First-principles data

Calculations on NbSe2Te2W (P3m1) with r2SCAN+rVV10 yield a density of states within about 0.2 eV of the Fermi level of 0.525 states/eV per atom. With r2SCAN meta-GGA, we obtain for HgSeSn3Te3 (Amm2) (same cell size and shape as PbSn3Te3Se) a density of states within about 0.2 eV of the Fermi level of 0.064 states/eV per atom. Calculations on BGaIrNi2 (P4/mmm) with optB86b-vdW yield a density of states within about 0.2 eV of the Fermi level of 0.539 states/eV per atom. With HSE06+D3(BJ), we obtain for As4Te3 (R-3m) (at 1.5 GPa) a density of states within about 0.2 eV of the Fermi level of 0.081 states/eV per atom. Calculations on HfSeTe (P-3m1) with DFT-LDA yield a density of states within about 0.2 eV of the Fermi level of 0.271 states/eV per atom. Calculations on CuNi2Ti (P4/mmm) with DFT-LDA yield a density of states within about 0.2 eV of the Fermi level of 0.413 states/eV per atom and a mean Fermi velocity of 4.080 10⁵ m/s. With optB88-vdW, we obtain for C3GeSi4 (P-43m) ((001) plane strained biaxially by +0.8%) a density of states within about 0.2 eV of the Fermi level of 0.102 states/eV per atom, an energy relative to the unstrained cell of 1.548 meV/atom and a mean in-plane stress, positive in tension of 2.392 GPa. Calculations on Sn2AsI (R-3m) with OFR2 yield a density of states within about 0.2 eV of the Fermi level of 0.109 states/eV per atom. Calculations on Au3Cu (Pm-3m) (+2% biaxial strain in the (110) plane, other dimensions held) with r2SCAN meta-GGA (remark: doubtful: the k-mesh, or the interpolation on it, may be too coarse) yield a density of states within about 0.2 eV of the Fermi level of 0.324 states/eV per atom and a mean Fermi velocity of 9.193 10⁵ m/s. With r2SCAN meta-GGA, we obtain for NbO4Sr2 (I4/mmm) (+2% [110] uniaxial strain) a density of states within about 0.2 eV of the Fermi level of 0.423 states/eV per atom, an energy relative to the unstrained cell of 2.393 meV/atom and a uniaxial stress, positive in tension of 2.620 GPa. Calculations on AgTa3 (Pm-3n) with rev-vdW-DF2 yield a density of states within about 0.2 eV of the Fermi level of 1.503 states/eV per atom. With HSE06 hybrid DFT, we obtain for Ge2Y (I4/mmm) a density of states within about 0.2 eV of the Fermi level of 0.291 states/eV per atom and a mean Fermi velocity of 9.341 10⁵ m/s. With r2SCAN+D3(BJ)+SOC, we obtain for NbS2Se2W (P-6m2) (same cell size and shape as WVS2Se2) a density of states within about 0.2 eV of the Fermi level of 0.456 states/eV per atom. With DFT (PBEsol), we obtain for RuTaW4 (Cmm2) a density of states within about 0.2 eV of the Fermi level of 0.819 states/eV per atom, a Drude plasma energy (mean over directions) of 5.166 eV and a resistivity times mean free path, ρλ (mean over directions) of 9.862 10⁻¹⁶ Ω m². With optPBE-vdW, we obtain for MnHgSe2 (R-3m) a density of states within about 0.2 eV of the Fermi level of 0.300 states/eV per atom, a mean Fermi velocity of 2.422 10⁵ m/s, a spin polarisation near the Fermi level of -39.46 % and a largest spin moment on one atom of 2.961 μB. With DFT-LDA, we obtain for GeMoO2 (C2/m) ((010) plane strained biaxially by -3%) a density of states within about 0.2 eV of the Fermi level of 0.344 states/eV per atom, a mean Fermi velocity of 6.090 10⁵ m/s, an energy relative to the unstrained cell of 24.17 meV/atom and a mean in-plane stress, positive in tension of -12.69 GPa. With DFT-LDA, we obtain for CoHg2Ni (P4/mmm) (remark: not the ground state; doubtful: it relaxed to a cell whose proportions differ from the given one's by over 8%) a density of states within about 0.2 eV of the Fermi level of 0.792 states/eV per atom, a mean Fermi velocity of 2.830 10⁵ m/s and a largest spin moment on one atom of 0.000 μB. Calculations on CFe2Ga2Y (P4/mmm) ((001) plane strained biaxially by -3%) with DFT-LDA yield a density of states within about 0.2 eV of the Fermi level of 0.568 states/eV per atom, an energy relative to the unstrained cell of 34.63 meV/atom and a mean in-plane stress, positive in tension of -15.09 GPa. Calculations on As2Ga3P2Sb (P3m1) (at 4 GPa) with DFT (PBEsol) yield a density of states within about 0.2 eV of the Fermi level of 0.302 states/eV per atom. With rMS-RPBEl, we obtain for Ba3Y (Fm-3m) a density of states within about 0.2 eV of the Fermi level of 1.368 states/eV per atom and a mean Fermi velocity of 2.645 10⁵ m/s. Calculations on Al2CuYZn (I4mm) with SCAN yield a density of states within about 0.2 eV of the Fermi level of 0.358 states/eV per atom. With HSE12s, we obtain for OZr2 (P-3m1) a density of states within about 0.2 eV of the Fermi level of 0.244 states/eV per atom and a mean Fermi velocity of 6.738 10⁵ m/s. Calculations on Cl6CsMoNa (P312) ((0001) plane strained biaxially by -2.4%) with DFT (PBEsol) yield a density of states within about 0.2 eV of the Fermi level of 0.795 states/eV per atom, a spin polarisation near the Fermi level of 100 %, a largest spin moment on one atom of 1.426 μB, an energy relative to the unstrained cell of 2.102 meV/atom and a mean in-plane stress, positive in tension of -0.447 GPa. With HSE06 hybrid DFT, we obtain for AgScY2 (P4/mmm) (same cell size and shape as MgY2Sc) a density of states within about 0.2 eV of the Fermi level of 1.268 states/eV per atom and a mean Fermi velocity of 2.005 10⁵ m/s. Calculations on In6Ir (P4/mmm) (at 4 GPa) with HSE06 hybrid DFT (remark: doubtful) yield a density of states within about 0.2 eV of the Fermi level of 0.414 states/eV per atom. Calculations on TiZn2 (P-3m1) with DFT (PBEsol) yield a density of states within about 0.2 eV of the Fermi level of 0.587 states/eV per atom, a Drude plasma energy (mean over directions) of 2.872 eV, a Drude plasma energy (in the basal plane) of 3.047 eV, a Drude plasma energy (along c) of 2.483 eV, a resistivity times mean free path, ρλ (mean over directions) of 18.35 10⁻¹⁶ Ω m² and a resistivity times mean free path, ρλ (in the basal plane) of 16.42 10⁻¹⁶ Ω m². With HSE06 hybrid DFT, we obtain for Gd2N (R-3m) a density of states within about 0.2 eV of the Fermi level of 0.457 states/eV per atom, a spin polarisation near the Fermi level of 22.20 % and a largest spin moment on one atom of 7.172 μB. Calculations on CuRhSi2Ti (I-4m2) (same cell size and shape as ZrRhCuSi2) with r2SCAN meta-GGA yield a density of states within about 0.2 eV of the Fermi level of 0.568 states/eV per atom, a Drude plasma energy (mean over directions) of 3.463 eV, a Drude plasma energy (in the basal plane) of 3.346 eV, a Drude plasma energy (along c) of 3.684 eV, a resistivity times mean free path, ρλ (mean over directions) of 14.65 10⁻¹⁶ Ω m² and a resistivity times mean free path, ρλ (in the basal plane) of 15.69 10⁻¹⁶ Ω m². Calculations on CsCl-type RuV ((111) plane strained biaxially by -2%) with HSE06 hybrid DFT yield a density of states within about 0.2 eV of the Fermi level of 1.148 states/eV per atom, a mean Fermi velocity of 4.128 10⁵ m/s, an energy relative to the unstrained cell of 10.59 meV/atom and a mean in-plane stress, positive in tension of -7.882 GPa. With DFT (PBEsol), we obtain for HfNZr2 (P6_3/mmc) a density of states within about 0.2 eV of the Fermi level of 0.929 states/eV per atom, a shear modulus (Hill average) of 56.43 GPa, a Young's modulus (Hill average) of 149.3 GPa, an elastic constant C11 of 224.0 GPa, an elastic constant C12 of 127.9 GPa and an elastic constant C13 of 76.25 GPa. With SCAN+rVV10, we obtain for STa (R-3m) a density of states within about 0.2 eV of the Fermi level of 0.831 states/eV per atom and a mean Fermi velocity of 5.461 10⁵ m/s. With r2SCAN meta-GGA, we obtain for Ru6GeSi2 (P-62m) a density of states within about 0.2 eV of the Fermi level of 0.790 states/eV per atom.